Simulation summary

r2SCAN+rVV10 predicts that one N2 molecule in Hf$_{2}$Si$_{2}$O$_{5}$N$_{2}$ glass (at one cell's lowest site, centred 2.39 Å from the nearest atom of the undisturbed glass, closest contact N to Hf 2.45 Å, at rest) (remark: a learned potential made the glass) has a harmonic wavenumber of the guest with the glass held still (highest mode) of 2450 cm-1, a harmonic wavenumber of the guest with the glass held still (2nd highest mode) of 370 cm-1, a harmonic wavenumber of the guest with the glass held still (3rd highest mode) of 270 cm-1, a harmonic wavenumber of the guest with the glass held still (4th highest mode) of 230 cm-1, a harmonic wavenumber of the guest with the glass held still (5th highest mode) of 190 cm-1 and a harmonic wavenumber of the guest with the glass held still (6th highest mode) of 140 cm-1. hybrid DFT (HSE06) predicts that a substitutional iron impurity at the gallium site paired with a substitutional aluminum impurity at the gallium site in GaN (charge 0, spin 5/2, about C1 symmetry) has a net spin on all the Al atoms of 0.01 electrons, a net spin on all the Fe atoms of 4.14 electrons, a net spin on all the Ga atoms of 0.10 electrons and a net spin on all the N atoms of 0.75 electrons. G0W0@ωB97X-D3(BJ)//ωB97X-D3(BJ) gives gaseous AlCpCl2 (name: dichloro(cyclopentadienyl)aluminium) (remark: not checked against measurements) a binding energy of occupied level 14 (counted from the highest, with levels of like energy grouped) of 23.6 eV, a binding energy of occupied level 15 (counted from the highest, with levels of like energy grouped) of 24.1 eV, a binding energy of occupied level 16 (counted from the highest, with levels of like energy grouped) of 24.5 eV and a binding energy of occupied level 17 (counted from the highest, with levels of like energy grouped) of 28.4 eV. TASK predicts that Ga on Si's site near the interface of SiO2 on the polar faces of GaN (2.0 Å into the amorphous SiO2 from interface 2, the N face, (000-1), of GaN against SiO2, at a site bonded to 1 N + 3 O) (remark: one site in one model; the same calculation in HSE06 missed its lab check) has a transition level above valence band of GaN (0/-1) of 0.77 eV. optB86b-vdW gives a bilayer of MoSiGeN4 (N-Ge-N-Mo-N-Si-N from the bottom) on MoSiGeN4 (N-Si-N-Mo-N-Ge-N from the bottom) in AbBcBbA BcCaCcB stacking (sites lettered from the bottom, anions in capitals) (remark: not checked against measurements) a calculated band gap of 1.19 eV. r2SCAN+rVV10 gives a 4-atom Pt cluster on β-Si3N4(10-10) with 4.5 NH2 and 4.5 NH per nm² (lowest flat-lying form) (remark: the flat form isn't level) a shortest Pt-Pt distance within the cluster of 2.48 Å, a shortest distance to a surface N atom of 2.10 Å, a net Bader charge on the cluster of -0.51 e, a net Hirshfeld spin moment on the cluster of 1.8 μB and an adhesion energy against the free cluster frozen in this shape (positive if bound) of 5.58 eV. DFT (r2SCAN) predicts that a substitutional germanium impurity at the tungsten site in W$_{2}$C [P$\bar{3}$1m] (remark: not checked against measurements) has a solution energy (against bulk Ge and bulk W) of 3.05 eV. r2SCAN+rVV10 gives one H2 molecule in amorphous GeSe (at one cell's bottleneck, centred 2.11 Å from the nearest atom of the undisturbed glass, closest contact H to Se 2.54 Å, at the transition state) (remark: a learned potential made the glass) a harmonic wavenumber of the guest with the glass held still (highest mode) of 4310 cm-1, a harmonic wavenumber of the guest with the glass held still (2nd highest mode) of 680 cm-1, a harmonic wavenumber of the guest with the glass held still (3rd highest mode) of 480 cm-1, a harmonic wavenumber of the guest with the glass held still (4th highest mode) of 430 cm-1 and a harmonic wavenumber of the guest with the glass held still (5th highest mode) of 290 cm-1. HISS gives Sn on Hf's site next to interstitial H in monoclinic HfO2 [P21/c] (net spin 0 μB at charge -1 and 1 μB at charge -2, in a metastable form at charge -1) (remark: one charge is never the lowest (negative U); the pair isn't bound at some charges; the host also self-traps holes; such values missed their lab check) a vertical emission energy if radiative (hole capture at charge -2) of 4.07 eV. optB88-vdW//rev-vdW-DF2 predicts that atomic H adsorbed on Ni/Si-terminated NiSi(111) precovered with 6.9 Cl per nm² (1.16 nm² cell) (remark: the same calculation in rev-vdW-DF2 missed its lab check on clean surfaces; the layer rearranges into a higher form than its reference, and a lower one may exist) has a formation energy (against H2(g)) of 0.03 eV and a change in adsorption energy from the clean surface (positive if weaker) of 0.64 eV. HISS predicts that a regular Si-Si bond with added 2 F near the interface of SiO$_{2}$ on Si$_{0.75}$Ge$_{0.25}$(001) strained to Si (1.6 Å into the Si0.75Ge0.25 from interface 1) (remark: one site in one model; its depth differs with its charge; not checked against measurements) has a binding energy (positive if bound) relative to 2 free F atoms (charge 0 before and after) of 9.47 eV, a binding energy (positive if bound) relative to 2 free F atoms (Fermi level at the VBM of Si0.75Ge0.25) of 9.47 eV, a binding energy (positive if bound) relative to 2 free F atoms (Fermi level at mid-gap of Si0.75Ge0.25) of 9.47 eV and a binding energy (positive if bound) relative to 2 free F atoms (Fermi level at the CBM of Si0.75Ge0.25) of 9.47 eV. ωB97M-V/SMD//B3LYP-D4 gives the aqueous cleavage of the Si-N bond of SiCl(OH)2-NHSiH3 (a cluster model of nitride with leftover Cl) by H3PO4 with H3O⁺ (3 further explicit waters, etchant at 1 mol/L, its parts already together, associative path) (remark: this method missed its lab check; the change with temperature is unreliable; ωB97M-V's Si-N barriers are far below those from measured etch rates) a Gibbs energy barrier at 80 °C (largest rise from the reactants or any minimum reached first) of 45.0 kJ/mol, a log10 of the Eyring rate per bond in s⁻¹ (80 °C, 1 mol/L of preassociated etchant) of 6.2, a Gibbs energy barrier at 160 °C (largest rise from the reactants or any minimum reached first) of 62.7 kJ/mol and a log10 of the Eyring rate per bond in s⁻¹ (160 °C, 1 mol/L of preassociated etchant) of 5.4.